Simulation summary

- tetragonal Y2SiSe(1 0 1) slab [I4_1/amd, #141], 10.3-Å-thick slab: r²SCAN+SOC (remark: doubtful: it includes the strain energy of another functional's geometry) specific surface energy 0.96 J/m^2
- rhombohedral La5NS4(0 1 0) slab [R-3m, #166], 7.9-Å-thick slab: BLYP workfunction 1.46 eV
- cubic LaYInGa(1 1 0) slab [F-43m, #216], 10.5-Å-thick slab: rMS-RPBEl (remark: doubtful: it includes the strain energy of another functional's geometry) specific surface energy 0.85 J/m^2
- Bi2Sb2S3 [R-3m], neutral S vacancy (6-fold site), 28-atom cell, from the pure elements: rVV10 E_form 2.26 eV
- Ag2FeSnSe4 [Pmn21]: r2SCAN (remark: not the ground state) magnetic moment per atom 0.50 Bohr magnetons per atom
- orthorhombic TlO4Cl [Pnma], (001) surface, 3.7 Å film: r2SCAN valence band maximum below the vacuum level 7.63 eV
- monoclinic Mg6ZnAl [C2/m, #12], neutral magnesium-on-aluminum antisite, vs. pure elements, 32 atoms/cell: SCAN (remark: doubtful: it includes the strain energy of another functional's geometry) E_form 0.07 eV
- trigonal FeCoNi2(11-20) slab [P-3m1, #164], 4.9-Å-thick slab: optB88-vdW N(E) within ~0.2 eV of EF 1.356 states/eV per atom, spin polarization P close to the Fermi level -72.05 %, max. atomic spin moment ms 3.083 μB
- BaSrPtSi, thin (11-20)-oriented layer, film thickness ~11 Å, plane indexed on the ordered lattice, K replacing the outermost Ba atoms: HSE06 workfunction 2.60 eV
- orthorhombic KTlCu2Cl4(0 1 0) slab [I222, #23], 11.0-Å-thick slab: HSE06 calculated Eg (direct) 4.183 eV
- AuCu8 [I4/mmm]: PBEsol+D3(BJ) N(E) within ~0.2 eV of EF 0.296 states/eV per atom
- YNb2Al4 [I4/mmm]: TPSS (remark: doubtful: the average over energy may be far from the value at the Fermi level itself, and can even change the other way) N(E) within ~0.4 eV of EF 0.595 states/eV per atom
- tetragonal La2InGa [P4/mmm, #123], zinc substituting for gallium, 1-in-8 replacement: LDA N(E) within ~0.4 eV of EF 0.721 states/eV per atom
- tetragonal Ti4ZnGe7 [I-4m2, #119]: PBEsol bulk modulus B0 122 GPa
- orthorhombic Hf2TiN(0 1 0) slab [Immm, #71], 6.1-Å-thick slab: HSE06 workfunction 3.29 eV
- ZrPtNi2Pd2 [Imm2]: LDA volume 13.9 Å³/atom